Computed values

compound, symmetry, case, theory, result
C15 CaAl2, Fd-3m, at 0.5 GPa, PBE, density of states within about 0.2 eV of the Fermi energy 0.450 states/eV per atom
orthorhombic ZnSiN2, -, -2% [010] uniaxial strain, CHGNet 0.3.0 (machine-learned potential), average volume per atom 10.5 Å^3/atom